Relaxed structures from a DFT study of these cases:
- a 2-atom Ni cluster on bare RuO2(110)
- a single Ni adatom on bare RuO2(110)
- a 3-atom Ni cluster on bare RuO2(110)
- a 4-atom Ni cluster on bare RuO2(110)
- a 5-atom Ni cluster on bare RuO2(110)
- a 6-atom Ni cluster on bare RuO2(110)

They can include metastable forms and reference structures, such as a clean host or a free molecule. Learned potentials proposed many of the starting structures, and made any amorphous part.

A slab (Ni3O72Ru36, net moment 1.5 μB), relaxed in RPBE with the first 36 atoms held:
111
Lattice="11.253 0 0 -4.1649 10.4539 0 0 0 27.3" pbc="T T F"
O 0 0 2
O 8.684 1.742 2
O 6.114 3.484 2
O 3.544 5.227 2
O 0.975 6.969 2
O -1.595 8.711 2
O 2.367 0.725 3.229
Ru 4.342 0.871 3.229
Ru 9.968 0.871 3.229
O 6.316 1.017 3.229
O -0.202 2.467 3.229
Ru 1.772 2.613 3.229
Ru 7.399 2.613 3.229
O 3.747 2.759 3.229
O 8.481 4.21 3.229
Ru -0.797 4.356 3.229
Ru 4.829 4.356 3.229
O 1.177 4.502 3.229
O 5.912 5.952 3.229
Ru 2.259 6.098 3.229
Ru 7.886 6.098 3.229
O -1.393 6.244 3.229
O 3.342 7.694 3.229
Ru -0.31 7.84 3.229
Ru 5.316 7.84 3.229
O 7.291 7.986 3.229
O 0.772 9.437 3.229
Ru -2.88 9.582 3.229
Ru 2.747 9.582 3.229
O 4.721 9.728 3.229
O 0 0 4.457
O 8.684 1.742 4.457
O 6.114 3.484 4.457
O 3.544 5.227 4.457
O 0.975 6.969 4.457
O -1.595 8.711 4.457
O 4.34 0.873 5.145
O 1.773 2.613 5.145
O -0.794 4.354 5.144
O 7.889 6.096 5.146
O 5.314 7.841 5.148
O 2.743 9.585 5.147
Ru 5.621 0.004 6.388
O 1.972 0.141 6.438
Ru 3.058 1.742 6.39
O -0.598 1.884 6.44
O 4.143 3.343 6.438
Ru 0.488 3.485 6.391
O 1.573 5.085 6.44
Ru -2.076 5.223 6.384
O 5.516 5.37 6.438
Ru 6.59 6.976 6.395
O 2.947 7.112 6.439
O 7.685 8.569 6.438
Ru 4.04 8.706 6.398
O 5.116 10.311 6.439
Ru 0 -0.001 6.46
O 6.715 1.605 6.452
Ru 8.687 1.74 6.482
Ru 6.111 3.487 6.481
O 8.083 3.622 6.45
Ru 3.545 5.228 6.46
O -0.994 6.832 6.45
Ru 0.978 6.967 6.481
Ru -1.599 8.714 6.481
O 0.373 8.849 6.452
O 7.89 6.096 7.62
O 2.744 9.585 7.629
O 4.333 0.878 7.667
O 1.773 2.613 7.657
O -0.788 4.349 7.664
O 5.313 7.843 7.682
O -0.001 -0.001 8.418
O 3.545 5.228 8.419
O 8.69 1.752 8.455
O 6.103 3.476 8.454
O 0.968 6.961 8.454
O -1.591 8.725 8.453
Ru 1.774 2.613 9.54
Ru 7.901 6.088 9.5
Ru 2.731 9.594 9.511
Ru 4.314 0.89 9.575
Ru -0.773 4.34 9.572
O 6.282 1.002 9.713
O 8.513 4.228 9.712
O 5.955 5.96 9.673
O -1.397 6.208 9.712
O 3.335 7.735 9.698
Ru 5.326 7.834 9.701
O 7.3 7.943 9.673
O 0.775 9.475 9.712
O 4.681 9.72 9.698
O 2.346 0.753 9.778
Ru 9.995 0.836 9.785
O -0.169 2.461 9.763
Ru 7.397 2.615 9.77
O 3.713 2.769 9.778
Ru 4.8 4.403 9.788
O 1.195 4.474 9.762
Ru 2.302 6.087 9.784
Ru -0.312 7.842 9.769
Ru -2.935 9.593 9.788
O 8.697 1.738 10.872
O 6.104 3.506 10.866
O 0.984 6.959 10.871
O -1.616 8.716 10.864
O 3.681 5.423 11.167
O 6.954 10.25 11.167
Ni 4.487 6.907 11.945
Ni 5.874 8.948 11.94
Ni 6.086 7.316 13.445

A slab (Ni4O72Ru36, net moment 1.1 μB), relaxed in PBEsol with the first 36 atoms held:
112
Lattice="11.253 0 0 -4.1649 10.4539 0 0 0 27.3" pbc="T T F"
O 0 0 2
O 8.684 1.742 2
O 6.114 3.484 2
O 3.544 5.227 2
O 0.975 6.969 2
O -1.595 8.711 2
O 2.367 0.725 3.229
Ru 4.342 0.871 3.229
Ru 9.968 0.871 3.229
O 6.316 1.017 3.229
O -0.202 2.467 3.229
Ru 1.772 2.613 3.229
Ru 7.399 2.613 3.229
O 3.747 2.759 3.229
O 8.481 4.21 3.229
Ru -0.797 4.356 3.229
Ru 4.829 4.356 3.229
O 1.177 4.502 3.229
O 5.912 5.952 3.229
Ru 2.259 6.098 3.229
Ru 7.886 6.098 3.229
O -1.393 6.244 3.229
O 3.342 7.694 3.229
Ru -0.31 7.84 3.229
Ru 5.316 7.84 3.229
O 7.291 7.986 3.229
O 0.772 9.437 3.229
Ru -2.88 9.582 3.229
Ru 2.747 9.582 3.229
O 4.721 9.728 3.229
O 0 0 4.457
O 8.684 1.742 4.457
O 6.114 3.484 4.457
O 3.544 5.227 4.457
O 0.975 6.969 4.457
O -1.595 8.711 4.457
O 4.345 0.861 5.111
O 1.787 2.597 5.107
O -0.791 4.347 5.105
O 7.877 6.099 5.101
O 5.295 7.849 5.103
O 2.737 9.583 5.111
Ru 3.065 1.729 6.316
Ru 0.493 3.48 6.305
Ru -2.081 5.222 6.297
Ru 6.592 6.974 6.295
Ru 4.018 8.716 6.314
Ru 1.458 10.449 6.329
O 1.965 0.13 6.386
O 6.713 1.599 6.373
Ru 8.683 1.74 6.399
O -0.603 1.879 6.381
O 4.145 3.342 6.368
Ru 6.114 3.48 6.397
O 8.083 3.621 6.368
O 1.577 5.085 6.364
Ru 3.545 5.221 6.403
O 5.514 5.36 6.376
O -0.995 6.825 6.361
Ru 0.972 6.961 6.393
O 2.942 7.101 6.378
O 7.688 8.574 6.374
Ru -1.597 8.705 6.405
O 0.371 8.842 6.383
O 5.118 10.315 6.37
Ru 7.084 10.452 6.411
O 1.781 2.6 7.52
O -0.771 4.352 7.508
O 7.877 6.126 7.484
O 5.302 7.848 7.517
O 4.347 0.858 7.56
O 2.734 9.585 7.558
O 8.683 1.7 8.326
O 6.072 3.453 8.324
O 3.526 5.198 8.338
O 0.981 6.951 8.318
O -1.613 8.703 8.344
O 7.071 10.432 8.353
O 8.463 4.201 9.244
Ru 4.345 0.838 9.431
Ru 1.792 2.557 9.382
Ru -0.81 4.327 9.443
Ru 7.795 6.069 9.39
O -1.451 6.216 9.429
Ru 5.247 7.857 9.382
Ru 2.718 9.59 9.428
O -0.155 2.462 9.512
O 1.179 4.416 9.543
O 5.851 5.989 9.49
O 7.193 7.939 9.55
O 2.389 0.686 9.602
Ru 9.965 0.892 9.63
O 6.307 1.011 9.636
Ru 7.407 2.613 9.569
O 3.746 2.697 9.605
Ru 4.823 4.341 9.606
Ru 2.232 6.068 9.607
O 3.299 7.718 9.588
Ru -0.301 7.818 9.58
O 0.766 9.417 9.62
Ru -2.913 9.512 9.631
O 4.666 9.73 9.617
O 3.53 5.209 10.659
O 7.074 10.432 10.668
O 6.279 3.718 10.827
O -1.757 8.416 10.817
O 8.851 2.036 10.853
O 0.829 6.711 10.856
Ni -2.01 6.55 11.309
Ni 9.392 3.689 11.546
Ni 7.481 4.903 11.544
Ni -0.122 5.287 11.564

A slab (Ni4O72Ru36, net moment 6.6 μB), relaxed in PBEsol with the first 36 atoms held:
112
Lattice="11.253 0 0 -4.1649 10.4539 0 0 0 27.3" pbc="T T F"
O 0 0 2
O 8.684 1.742 2
O 6.114 3.484 2
O 3.544 5.227 2
O 0.975 6.969 2
O -1.595 8.711 2
O 2.367 0.725 3.229
Ru 4.342 0.871 3.229
Ru 9.968 0.871 3.229
O 6.316 1.017 3.229
O -0.202 2.467 3.229
Ru 1.772 2.613 3.229
Ru 7.399 2.613 3.229
O 3.747 2.759 3.229
O 8.481 4.21 3.229
Ru -0.797 4.356 3.229
Ru 4.829 4.356 3.229
O 1.177 4.502 3.229
O 5.912 5.952 3.229
Ru 2.259 6.098 3.229
Ru 7.886 6.098 3.229
O -1.393 6.244 3.229
O 3.342 7.694 3.229
Ru -0.31 7.84 3.229
Ru 5.316 7.84 3.229
O 7.291 7.986 3.229
O 0.772 9.437 3.229
Ru -2.88 9.582 3.229
Ru 2.747 9.582 3.229
O 4.721 9.728 3.229
O 0 0 4.457
O 8.684 1.742 4.457
O 6.114 3.484 4.457
O 3.544 5.227 4.457
O 0.975 6.969 4.457
O -1.595 8.711 4.457
O 4.348 0.867 5.103
O 1.766 2.618 5.103
O -0.815 4.368 5.105
O 7.88 6.102 5.112
O 5.322 7.836 5.112
O 2.765 9.57 5.105
Ru 3.057 1.742 6.298
Ru 0.48 3.49 6.303
Ru 9.16 5.234 6.318
Ru 6.601 6.969 6.33
Ru 4.042 8.704 6.318
Ru 1.47 10.449 6.303
Ru 0.001 0.001 6.398
O 1.971 0.14 6.362
O 6.716 1.604 6.37
Ru 8.684 1.742 6.409
O -0.602 1.88 6.37
O 4.144 3.344 6.362
Ru 6.114 3.483 6.397
O 8.082 3.62 6.376
O 1.575 5.09 6.37
Ru 3.543 5.226 6.397
O 5.513 5.364 6.378
O -0.992 6.832 6.376
Ru 0.975 6.969 6.409
O 2.942 7.106 6.376
O 7.689 8.574 6.378
Ru -1.594 8.712 6.397
O 0.375 8.848 6.369
O 5.12 10.318 6.376
O 4.372 0.851 7.501
O 1.743 2.633 7.501
O -0.807 4.363 7.523
O 2.757 9.576 7.523
O 7.876 6.105 7.56
O 5.327 7.833 7.56
O 11.219 -0.001 8.321
O 8.684 1.742 8.345
O 6.148 3.485 8.32
O 3.532 5.259 8.32
O 0.975 6.969 8.345
O -1.582 8.679 8.32
O 2.367 0.724 9.224
O 3.747 2.76 9.224
Ru 4.334 0.876 9.434
Ru 1.781 2.608 9.434
Ru -0.83 4.378 9.389
Ru 7.859 6.116 9.433
Ru 5.343 7.822 9.433
Ru 2.78 9.56 9.389
O 6.318 0.955 9.537
O -0.203 2.529 9.537
O 1.119 4.48 9.537
O 0.83 9.458 9.537
Ru 9.994 0.887 9.616
Ru 7.373 2.597 9.617
O 8.465 4.249 9.599
Ru 4.813 4.333 9.558
O 5.899 5.933 9.629
Ru 2.254 6.068 9.616
O -1.436 6.244 9.599
O 3.385 7.694 9.599
Ru -0.305 7.87 9.617
O 7.304 8.005 9.629
Ru -2.863 9.604 9.558
O 4.738 9.689 9.599
O 8.684 1.742 10.654
O 0.975 6.969 10.653
O 0.194 0.258 10.832
O 5.92 3.226 10.833
O 3.376 4.951 10.834
O -1.426 8.987 10.835
Ni 3.329 0.144 11.542
Ni 1.476 1.399 11.54
Ni 4.638 2.086 11.54
Ni 2.785 3.341 11.542

A slab (Ni4O72Ru36, net moment 0.2 μB), relaxed in PBEsol with the first 36 atoms held:
112
Lattice="11.253 0 0 -4.1649 10.4539 0 0 0 27.3" pbc="T T F"
O 0 0 2
O 8.684 1.742 2
O 6.114 3.484 2
O 3.544 5.227 2
O 0.975 6.969 2
O -1.595 8.711 2
O 2.367 0.725 3.229
Ru 4.342 0.871 3.229
Ru 9.968 0.871 3.229
O 6.316 1.017 3.229
O -0.202 2.467 3.229
Ru 1.772 2.613 3.229
Ru 7.399 2.613 3.229
O 3.747 2.759 3.229
O 8.481 4.21 3.229
Ru -0.797 4.356 3.229
Ru 4.829 4.356 3.229
O 1.177 4.502 3.229
O 5.912 5.952 3.229
Ru 2.259 6.098 3.229
Ru 7.886 6.098 3.229
O -1.393 6.244 3.229
O 3.342 7.694 3.229
Ru -0.31 7.84 3.229
Ru 5.316 7.84 3.229
O 7.291 7.986 3.229
O 0.772 9.437 3.229
Ru -2.88 9.582 3.229
Ru 2.747 9.582 3.229
O 4.721 9.728 3.229
O 0 0 4.457
O 8.684 1.742 4.457
O 6.114 3.484 4.457
O 3.544 5.227 4.457
O 0.975 6.969 4.457
O -1.595 8.711 4.457
O 4.343 0.86 5.11
O 1.786 2.597 5.105
O -0.792 4.346 5.101
O 7.877 6.098 5.099
O 5.296 7.851 5.103
O 2.737 9.583 5.11
Ru 3.064 1.729 6.315
Ru 0.492 3.479 6.303
Ru 9.171 5.221 6.293
Ru 6.593 6.974 6.294
Ru 4.019 8.716 6.314
Ru 1.459 10.449 6.328
O 1.965 0.129 6.392
O 6.712 1.6 6.378
Ru 8.682 1.739 6.403
O -0.603 1.877 6.379
O 4.144 3.342 6.372
Ru 6.113 3.481 6.401
O 8.082 3.621 6.368
O 1.577 5.083 6.36
Ru 3.544 5.221 6.408
O 5.512 5.362 6.375
O -0.995 6.824 6.362
Ru 0.974 6.96 6.393
O 2.943 7.101 6.38
O 7.688 8.574 6.375
Ru -1.596 8.704 6.412
O 0.372 8.842 6.39
O 5.118 10.314 6.374
Ru 7.084 10.451 6.413
O 1.781 2.601 7.518
O -0.771 4.351 7.507
O 7.877 6.127 7.481
O 5.302 7.848 7.517
O 4.347 0.858 7.559
O 2.734 9.586 7.557
O 8.686 1.704 8.327
O 6.069 3.46 8.325
O 3.525 5.201 8.339
O 0.985 6.945 8.311
O -1.617 8.697 8.348
O 7.071 10.43 8.348
O 8.46 4.2 9.242
Ru 4.346 0.835 9.432
Ru 1.79 2.557 9.382
Ru -0.811 4.324 9.438
Ru 7.794 6.067 9.389
O -1.447 6.214 9.426
Ru 5.249 7.856 9.385
Ru 2.717 9.593 9.428
O -0.154 2.46 9.507
O 1.178 4.415 9.543
O 5.853 5.989 9.49
O 7.191 7.939 9.548
O 2.391 0.687 9.592
Ru 9.962 0.893 9.629
O 6.306 1.015 9.632
Ru 7.404 2.617 9.571
O 3.745 2.693 9.6
Ru 4.824 4.34 9.608
Ru 2.226 6.073 9.611
O 3.3 7.722 9.584
Ru -0.29 7.807 9.583
O 0.767 9.413 9.614
Ru -2.914 9.513 9.626
O 4.666 9.729 9.615
O 3.528 5.21 10.65
O 7.075 10.435 10.662
O 6.281 3.724 10.839
O -1.751 8.423 10.81
O 8.852 2.031 10.856
O 0.832 6.706 10.882
Ni -2.011 6.567 11.296
Ni 9.392 3.684 11.541
Ni 7.501 4.905 11.54
Ni -0.133 5.286 11.563

A slab (Ni4O72Ru36, net moment 7.2 μB), relaxed in PBEsol with the first 36 atoms held:
112
Lattice="11.253 0 0 -4.1649 10.4539 0 0 0 27.3" pbc="T T F"
O 0 0 2
O 8.684 1.742 2
O 6.114 3.484 2
O 3.544 5.227 2
O 0.975 6.969 2
O -1.595 8.711 2
O 2.367 0.725 3.229
Ru 4.342 0.871 3.229
Ru 9.968 0.871 3.229
O 6.316 1.017 3.229
O -0.202 2.467 3.229
Ru 1.772 2.613 3.229
Ru 7.399 2.613 3.229
O 3.747 2.759 3.229
O 8.481 4.21 3.229
Ru -0.797 4.356 3.229
Ru 4.829 4.356 3.229
O 1.177 4.502 3.229
O 5.912 5.952 3.229
Ru 2.259 6.098 3.229
Ru 7.886 6.098 3.229
O -1.393 6.244 3.229
O 3.342 7.694 3.229
Ru -0.31 7.84 3.229
Ru 5.316 7.84 3.229
O 7.291 7.986 3.229
O 0.772 9.437 3.229
Ru -2.88 9.582 3.229
Ru 2.747 9.582 3.229
O 4.721 9.728 3.229
O 0 0 4.457
O 8.684 1.742 4.457
O 6.114 3.484 4.457
O 3.544 5.227 4.457
O 0.975 6.969 4.457
O -1.595 8.711 4.457
O 4.34 0.869 5.11
O 1.776 2.608 5.111
O -0.795 4.338 5.11
O 7.885 6.091 5.102
O 5.298 7.846 5.103
O 2.739 9.584 5.109
Ru 3.058 1.74 6.317
Ru 0.488 3.479 6.322
Ru 9.172 5.218 6.309
Ru 6.598 6.968 6.295
Ru 4.022 8.716 6.311
Ru 1.458 10.452 6.323
O 1.97 0.135 6.375
O 6.712 1.601 6.375
Ru 8.681 1.738 6.409
O -0.603 1.872 6.396
O 4.142 3.345 6.365
Ru 6.11 3.483 6.394
O 8.082 3.617 6.378
O 1.572 5.089 6.373
Ru 3.541 5.223 6.405
O 5.511 5.363 6.376
O -0.996 6.824 6.359
Ru 0.969 6.966 6.402
O 2.939 7.102 6.384
O 7.687 8.568 6.351
Ru -1.6 8.706 6.387
O 0.37 8.846 6.38
O 5.122 10.313 6.377
Ru -4.16 10.445 6.407
O 4.346 0.873 7.546
O 1.782 2.612 7.543
O -0.775 4.362 7.529
O 7.883 6.123 7.5
O 5.314 7.846 7.506
O 2.736 9.589 7.547
O 8.683 1.689 8.341
O 6.071 3.465 8.313
O 3.502 5.189 8.336
O 0.979 6.957 8.328
O -1.615 8.682 8.304
O -4.145 10.406 8.34
O 8.466 4.199 9.275
Ru 4.335 0.86 9.41
Ru 1.788 2.568 9.417
Ru -0.806 4.309 9.449
Ru 7.826 6.059 9.413
Ru 5.278 7.838 9.366
Ru 2.722 9.584 9.423
O -0.158 2.442 9.509
O 5.877 5.976 9.476
O -1.415 6.189 9.543
O 3.33 7.717 9.54
O 2.396 0.69 9.605
Ru 9.998 0.835 9.589
O 6.297 1.01 9.606
Ru 7.371 2.62 9.556
O 3.747 2.718 9.63
Ru 4.832 4.349 9.618
O 1.142 4.428 9.621
Ru 2.233 6.073 9.611
Ru -0.327 7.862 9.59
O 7.225 7.93 9.553
Ru -2.86 9.487 9.642
O 0.76 9.456 9.561
O 4.68 9.705 9.576
O 3.55 5.242 10.673
O 0.958 6.975 10.67
O 7.106 10.404 10.651
O 8.787 1.874 10.781
O 6.284 3.748 10.856
O -1.741 8.422 10.93
Ni -2.039 6.597 11.368
Ni 9.261 3.483 11.488
Ni 7.483 4.895 11.63
Ni -1.949 5.101 13.008

A slab (Ni4O72Ru36, net moment 8.3 μB), relaxed in PBEsol with the first 36 atoms held:
112
Lattice="11.253 0 0 -4.1649 10.4539 0 0 0 27.3" pbc="T T F"
O 0 0 2
O 8.684 1.742 2
O 6.114 3.484 2
O 3.544 5.227 2
O 0.975 6.969 2
O -1.595 8.711 2
O 2.367 0.725 3.229
Ru 4.342 0.871 3.229
Ru 9.968 0.871 3.229
O 6.316 1.017 3.229
O -0.202 2.467 3.229
Ru 1.772 2.613 3.229
Ru 7.399 2.613 3.229
O 3.747 2.759 3.229
O 8.481 4.21 3.229
Ru -0.797 4.356 3.229
Ru 4.829 4.356 3.229
O 1.177 4.502 3.229
O 5.912 5.952 3.229
Ru 2.259 6.098 3.229
Ru 7.886 6.098 3.229
O -1.393 6.244 3.229
O 3.342 7.694 3.229
Ru -0.31 7.84 3.229
Ru 5.316 7.84 3.229
O 7.291 7.986 3.229
O 0.772 9.437 3.229
Ru -2.88 9.582 3.229
Ru 2.747 9.582 3.229
O 4.721 9.728 3.229
O 0 0 4.457
O 8.684 1.742 4.457
O 6.114 3.484 4.457
O 3.544 5.227 4.457
O 0.975 6.969 4.457
O -1.595 8.711 4.457
O 4.347 0.882 5.108
O 1.77 2.627 5.107
O -0.794 4.365 5.11
O 7.893 6.105 5.11
O 5.33 7.843 5.107
O 2.755 9.592 5.108
Ru 5.633 0.008 6.314
Ru 3.061 1.748 6.311
Ru 0.488 3.492 6.315
Ru -2.077 5.234 6.323
Ru 6.608 6.972 6.315
Ru 4.036 8.717 6.311
Ru 0.008 0.007 6.402
O 1.975 0.143 6.356
O 6.72 1.612 6.38
Ru 8.69 1.749 6.399
O -0.595 1.886 6.362
O 4.151 3.354 6.387
Ru 6.118 3.493 6.398
O 8.088 3.63 6.367
O 1.582 5.097 6.382
Ru 3.549 5.237 6.402
O 5.517 5.372 6.362
O -0.987 6.841 6.387
Ru 0.981 6.978 6.398
O 2.947 7.114 6.356
O 7.694 8.583 6.382
Ru -1.589 8.72 6.398
O 0.379 8.857 6.361
O 5.124 10.324 6.387
O 4.319 0.868 7.524
O 1.77 2.613 7.528
O -0.8 4.362 7.543
O 7.892 6.098 7.543
O 5.317 7.838 7.528
O 2.752 9.561 7.524
O 0.062 0.038 8.329
O 8.745 1.777 8.321
O 6.124 3.554 8.321
O 3.557 5.298 8.329
O 1 6.995 8.319
O -1.581 8.745 8.319
O 6.346 1.06 9.242
Ru 4.372 0.942 9.444
Ru 1.777 2.655 9.395
Ru -0.785 4.379 9.413
Ru 7.903 6.118 9.413
Ru 5.353 7.86 9.395
Ru 2.801 9.636 9.444
Ru 7.42 2.645 9.536
O 3.73 2.79 9.5
O -1.396 6.239 9.536
O 4.756 9.724 9.5
O 2.414 0.807 9.621
Ru 10.002 0.881 9.594
O -0.183 2.521 9.599
O 8.503 4.242 9.591
Ru 4.826 4.391 9.594
O 1.171 4.518 9.55
O 5.955 5.989 9.599
Ru 2.276 6.156 9.626
Ru -0.319 7.828 9.594
O 3.401 7.768 9.621
O 7.309 7.986 9.55
O 0.801 9.479 9.557
Ru -2.832 9.619 9.626
O 0.021 0.003 10.676
O 3.54 5.247 10.677
O 1.004 7.032 10.729
O -1.547 8.763 10.73
O 8.586 1.58 10.8
O 6 3.334 10.8
Ni 1.088 9.903 11.346
Ni 7.356 0.519 11.591
Ni 5.469 1.799 11.591
Ni 5.868 0.357 13.303

A slab (Ni4O72Ru36, net moment 3.1 μB), relaxed in r2SCAN+rVV10 with the first 36 atoms held:
112
Lattice="11.253 0 0 -4.1649 10.4539 0 0 0 27.3" pbc="T T F"
O 0 0 2
O 8.684 1.742 2
O 6.114 3.484 2
O 3.544 5.227 2
O 0.975 6.969 2
O -1.595 8.711 2
O 2.367 0.725 3.229
Ru 4.342 0.871 3.229
Ru 9.968 0.871 3.229
O 6.316 1.017 3.229
O -0.202 2.467 3.229
Ru 1.772 2.613 3.229
Ru 7.399 2.613 3.229
O 3.747 2.759 3.229
O 8.481 4.21 3.229
Ru -0.797 4.356 3.229
Ru 4.829 4.356 3.229
O 1.177 4.502 3.229
O 5.912 5.952 3.229
Ru 2.259 6.098 3.229
Ru 7.886 6.098 3.229
O -1.393 6.244 3.229
O 3.342 7.694 3.229
Ru -0.31 7.84 3.229
Ru 5.316 7.84 3.229
O 7.291 7.986 3.229
O 0.772 9.437 3.229
Ru -2.88 9.582 3.229
Ru 2.747 9.582 3.229
O 4.721 9.728 3.229
O 0 0 4.457
O 8.684 1.742 4.457
O 6.114 3.484 4.457
O 3.544 5.227 4.457
O 0.975 6.969 4.457
O -1.595 8.711 4.457
O 4.349 0.866 5.093
O 1.765 2.619 5.093
O -0.812 4.365 5.097
O 7.881 6.101 5.103
O 5.321 7.837 5.103
O 2.761 9.573 5.097
Ru 3.057 1.742 6.309
Ru 0.483 3.488 6.316
Ru 9.164 5.232 6.33
Ru 6.601 6.969 6.333
Ru 4.039 8.706 6.33
Ru 1.466 10.451 6.316
Ru 0.001 0.001 6.419
O 1.975 0.146 6.367
O 6.712 1.595 6.381
Ru 8.684 1.742 6.429
O -0.597 1.889 6.381
O 4.139 3.338 6.367
Ru 6.113 3.484 6.419
O 8.09 3.63 6.387
O 1.568 5.083 6.381
Ru 3.544 5.226 6.419
O 5.519 5.374 6.385
O -0.999 6.822 6.387
Ru 0.975 6.969 6.429
O 2.948 7.116 6.387
O 7.683 8.565 6.385
Ru -1.595 8.712 6.419
O 0.381 8.855 6.381
O 5.113 10.308 6.387
O 4.359 0.86 7.515
O 1.756 2.625 7.515
O -0.809 4.364 7.564
O 7.879 6.103 7.591
O 5.324 7.835 7.591
O 2.759 9.575 7.564
O 6.138 3.494 8.342
O 3.545 5.252 8.342
O -1.595 8.686 8.342
O 7.065 10.444 8.342
O 8.684 1.742 8.378
O 0.975 6.969 8.378
O 2.378 0.74 9.33
O 3.736 2.744 9.33
Ru 4.359 0.859 9.43
Ru 1.755 2.625 9.43
Ru -0.838 4.383 9.417
Ru 7.865 6.113 9.445
Ru 5.338 7.826 9.445
Ru 2.788 9.555 9.417
O 6.332 0.967 9.581
O -0.218 2.518 9.582
Ru 4.809 4.326 9.588
O 1.125 4.498 9.581
O 0.825 9.441 9.581
Ru -2.859 9.613 9.588
Ru 9.992 0.891 9.666
Ru 7.376 2.594 9.665
O 8.446 4.242 9.672
O 5.901 5.937 9.72
Ru 2.25 6.069 9.666
O -1.435 6.265 9.672
O 3.385 7.673 9.673
Ru -0.3 7.869 9.665
O 7.301 8.002 9.72
O 4.757 9.697 9.673
O 8.684 1.742 10.762
O 0.975 6.969 10.762
O 0.204 0.26 10.896
O 5.91 3.224 10.896
O 3.378 4.941 10.896
O -1.429 8.997 10.896
Ni 3.338 0.133 11.688
Ni 1.46 1.408 11.688
Ni 4.655 2.077 11.688
Ni 2.776 3.351 11.688

A slab (Ni4O72Ru36, net moment 0.6 μB), relaxed in RPBE with the first 36 atoms held:
112
Lattice="11.253 0 0 -4.1649 10.4539 0 0 0 27.3" pbc="T T F"
O 0 0 2
O 8.684 1.742 2
O 6.114 3.484 2
O 3.544 5.227 2
O 0.975 6.969 2
O -1.595 8.711 2
O 2.367 0.725 3.229
Ru 4.342 0.871 3.229
Ru 9.968 0.871 3.229
O 6.316 1.017 3.229
O -0.202 2.467 3.229
Ru 1.772 2.613 3.229
Ru 7.399 2.613 3.229
O 3.747 2.759 3.229
O 8.481 4.21 3.229
Ru -0.797 4.356 3.229
Ru 4.829 4.356 3.229
O 1.177 4.502 3.229
O 5.912 5.952 3.229
Ru 2.259 6.098 3.229
Ru 7.886 6.098 3.229
O -1.393 6.244 3.229
O 3.342 7.694 3.229
Ru -0.31 7.84 3.229
Ru 5.316 7.84 3.229
O 7.291 7.986 3.229
O 0.772 9.437 3.229
Ru -2.88 9.582 3.229
Ru 2.747 9.582 3.229
O 4.721 9.728 3.229
O 0 0 4.457
O 8.684 1.742 4.457
O 6.114 3.484 4.457
O 3.544 5.227 4.457
O 0.975 6.969 4.457
O -1.595 8.711 4.457
O 4.348 0.867 5.144
O 1.767 2.617 5.144
O -0.812 4.365 5.144
O 7.88 6.102 5.149
O 5.322 7.837 5.149
O 2.761 9.573 5.144
O 1.973 0.144 6.433
O 6.715 1.601 6.441
Ru 3.057 1.742 6.384
O -0.6 1.883 6.441
O 4.141 3.341 6.433
Ru 0.483 3.488 6.386
O 8.084 3.623 6.445
O 1.572 5.088 6.441
Ru 9.161 5.233 6.393
O 5.515 5.367 6.444
O -0.995 6.829 6.445
Ru 6.601 6.969 6.405
O 2.944 7.109 6.445
O 7.687 8.57 6.445
Ru 4.041 8.705 6.393
O 0.378 8.85 6.44
O 5.118 10.315 6.446
Ru 1.467 10.45 6.386
Ru 0 0.001 6.469
Ru 8.684 1.742 6.487
Ru 6.114 3.483 6.469
Ru 3.543 5.226 6.469
Ru 0.975 6.969 6.487
Ru -1.593 8.712 6.468
O 4.368 0.853 7.63
O 1.746 2.631 7.63
O -0.809 4.364 7.647
O 2.758 9.575 7.647
O 7.874 6.106 7.684
O 5.328 7.832 7.684
O 6.141 3.486 8.43
O 3.535 5.253 8.431
O -1.586 8.685 8.43
O 7.061 10.452 8.431
O 8.683 1.742 8.465
O 0.974 6.969 8.464
O 2.371 0.73 9.457
O 3.743 2.754 9.457
Ru -0.834 4.38 9.544
Ru 2.783 9.558 9.544
Ru 4.341 0.872 9.604
Ru 1.773 2.613 9.603
Ru 7.853 6.12 9.585
Ru 5.349 7.818 9.586
O 6.324 0.958 9.707
O -0.21 2.526 9.707
Ru 4.811 4.329 9.731
O 1.119 4.487 9.707
O 0.83 9.451 9.707
Ru -2.86 9.608 9.731
Ru 10.001 0.881 9.784
Ru 7.365 2.604 9.784
O 8.459 4.251 9.775
O 5.894 5.927 9.821
Ru 2.263 6.064 9.784
O -1.44 6.249 9.775
O 3.389 7.689 9.775
Ru -0.314 7.875 9.785
O 7.308 8.011 9.822
O 4.744 9.687 9.775
O 8.683 1.742 10.844
O 0.974 6.969 10.843
O 0.179 0.237 11.065
O 5.935 3.247 11.067
O 3.389 4.973 11.067
O -1.44 8.965 11.07
Ni 3.334 0.113 11.869
Ni 1.442 1.393 11.867
Ni 4.672 2.091 11.869
Ni 2.78 3.372 11.869
